## bare RuAl(110), Cl atom (bonded to W; one of 3 alike) of intact adsorbed WCl6, coverage 1.00 per nm²
r2SCAN ΔSCF on r2SCAN+rVV10 geometries results
remark: not checked against measurements; at best metastable, as a reacted form is lower; a charge-transfer final state, so the main line may lie higher
Cl 2p3/2 core-electron binding energy shift (ΔCEBE) relative to Cl bound to W in an isolated WCl6 molecule once the adsorbate-free substrate's work function is added: -3.02 eV
Cl 2p3/2 BE shift due to final-state effects, referenced to Cl bound to W in WCl6 vapor (WF of the adsorbate-free surface added to the BE): -2.16 eV

## an isolated pair of neutral C and Na atoms, lowest electronic state found, classical scattering by the repulsive part of the potential, by centre-of-mass energy
scalar-relativistic ωB97M-V results
remark: not checked against measurements
momentum-transport cross section for collisions at 100 eV: 1.52 Å²
momentum-transport cross section for collisions at 300 eV: 0.775 Å²
momentum-transport cross section for collisions at 1000 eV: 0.314 Å²
momentum-transport cross section for collisions at 3000 eV: 0.106 Å²

## technetium–platinum neutral-atom pair in isolation, lowest electronic state found, relative to the separate atoms
scalar-relativistic ωB97M-V results
remark: not checked against measurements
interaction energy at a separation of 0.9 Å: 409.6 eV
interaction energy at a separation of 1 Å: 246.7 eV

## CoSi2 (Fm-3m), suspended (100)-oriented film, 1.77 nm in thickness,, 13 atomic layers, both faces Si-terminated
r2SCAN results
remark: this method missed its lab check on elements' work functions
work function: 4.81 eV

## Al adsorbed on free-standing single-layer 2H-WSe2
HSE06 results
preferred charge state when the Fermi level lies at the middle of the band gap: 1 e
highest thermodynamically stable charge state: 1 e
minimum stable defect charge q_min: 0.00 e

## sodium–cadmium neutral-atom pair in isolation, lowest electronic state found, relative to the separate atoms
scalar-relativistic ωB97M-V results
remark: not checked against measurements
interaction energy at a separation of 1.1 Å: 62.17 eV
interaction energy at a separation of 1.2 Å: 40.36 eV
interaction energy at a separation of 1.3 Å: 26.71 eV
interaction energy at a separation of 1.4 Å: 18.09 eV
interaction energy at a separation of 1.5 Å: 12.57 eV
interaction energy at a separation of 1.6 Å: 8.897 eV

## 4H-SiC (P63mc), Bi on Si's site next to a vacancy of Si, in the lowest form on its migration path
r2SCAN results
remark: a rival form or path lies close; the supercell may bias an open shell's anisotropy; not checked against measurements
lowest principal value of the force dipole tensor at defect charge q = +1, Fermi level at the top of the valence band (positive when it dilates the crystal): -12.8 eV
elastic dipole tensor, middle principal component, q = +1, E_F at VBM, positive if the defect expands the lattice: 5.6 eV
largest eigenvalue of the defect force-dipole tensor at charge +1, with the Fermi level at the valence band edge (positive when the defect expands the lattice): 15.9 eV

## amorphous In-Ga-Zn-O (In:Ga:Zn = 2:1:2), In atom (bonded to 6 O at 2.16 to 2.28 Å), defect-free, quenched sample 2
HSE06 on r2SCAN geometries results
remark: such values missed their lab check, which had only other elements; a learned potential made the glass
¹¹⁵In quadrupolar coupling constant C_Q: 136 MHz

## the aqueous conversion of [Ge(C2H3O2)(C2H4O2)(OH)3] (trigonal bipyramidal, singlet, ligand bound by 2 carboxyl O, protonated at carboxyl O) to [Ge(C2H3O2)2(OH)2(H2O)2] (octahedral, singlet, ligand bound by 2 carboxyl O), balanced by liquid water; ligand, in any protonation state: acetate
r2SCAN-D4/SMD//B3LYP-D4 with no outer waters results
remark: not checked against measurements
standard-state Gibbs free energy change (25 °C): 21.3 kJ/mol

## hydroxylated anatase TiO2(001), with 4.7 terminal OH per nm², after replacing 0.8 OH per nm² by Br, 1.28 nm² cell
r2SCAN+rVV10 results
remark: a rebuilt layer, which a real surface needn't reach; from a provisional projection
average Ti-O back-bond ICOHP before surface modification (bonds that stay intact, surface Ti that receives 1 added Br): -3.85 eV
final-state average ICOHP of the unbroken back bonds to O of surface Ti atoms having 1 added Br neighbours: -4.14 eV

## heavily doped β-Ga2O3 (C2/m) in which Hf occupies 2.5% of the Ga positions (N_Hf = 9.5×10²⁰ cm⁻³), periodic array of neutral dopants, site beside 6 O, at the undoped r2SCAN lattice, no spin-orbit coupling
LAK on r2SCAN geometries results
remark: the same calculation in HSE06 missed its lab check
calculated E_g(charged) − E_g(neutral) for the undoped host with as many extra electrons in jellium: -0.005 eV
absorption-edge blueshift for the pristine host with as many added electrons and a uniform compensating background: 1.024 eV
optical effective mass m*_opt of the dopant-free host with as many extra electrons and a uniform neutralizing background: 0.427 mₑ
unscreened plasma energy ħω_p of the undoped host at the same electron density in jellium: 1.75 eV

## cassiterite (SnO2), V(O)-mediated N(O) diffusion, path: the lowest for long-range travel along one line, charge +1
r2SCAN results
remark: a rival form or path lies close; not checked against measurements
lowest principal component of the activation elastic dipole tensor, transition state minus the orientation average of the ground state (positive if the crystal expands): -10.6 eV
intermediate principal value of the saddle-point elastic dipole tensor relative to the orientation-averaged ground state (positive = expansive): 1.8 eV
max. principal value of the migration dipole tensor, transition state minus orientational average of the ground state (> 0 for expansion): 5.1 eV

## amorphous gallium-zinc oxide (1:2 Ga:Zn), O atom (bonded to 1 Ga and 2 Zn; 2.91 Å from the defect) at interstitial H (charge -1; as H on metal; nearest metals Zn at 1.6 Å, Zn at 1.6 Å, Zn at 2.6 Å, Zn at 2.8 Å and Zn at 3.5 Å)
r2SCAN results
remark: not checked against measurements; a learned potential made the glass; usually not the lowest form at this charge; includes a lasting rearrangement of the glass; without the cell's charged background, about 0.2 eV higher per unit of positive charge; with the core hole its sign may differ
O 1s binding energy shift in the initial-state approximation, relative to the O mean in the pristine film: -0.58 eV
initial-state O 1s core-level binding energy shift relative to the same atom in the defect-free structure: 0.01 eV

## Cu(dmap)2 adsorbed on Al-terminated θ-CuAl2(001) precovered with 15.9 Al per nm², 1.83 nm² cell, dmap: 1-dimethylamino-2-propoxide
r2SCAN+rVV10//rev-vdW-DF2 results
remark: the same calculation in rev-vdW-DF2 missed its lab check on clean surfaces; an adsorbed state may be short-lived
E_ad (negative = bound): -4.43 eV
coverage-induced change in adsorption energy from the clean surface (positive if weaker): 0.18 eV

## Cu (111), bare, reaction CHO2* + H2O → HCOOH + OH* at a full inhibitor layer of HCOOH (bound by HCOOH → CHO2* + ½ H2; 6.7 per nm²), 1.48 nm² cell
r2SCAN+rVV10 results
q_B(reacting H, TS) from Bader charge analysis: 0.65 e

## hydroxylated α-Al2O3(0001) surface (15.3 bridging OH nm⁻²), reaction O-H* + HfCl4 → O-HfCl3* + HCl (first ligand exchange), 1.37 nm² cell
HSE06-D3(BJ)//r2SCAN+rVV10 results
remark: not checked against measurements
adsorption energy prior to reaction, negative for binding: -2.94 eV
reaction energy at the most stable site found, from separated reactants to separated products: -2.15 eV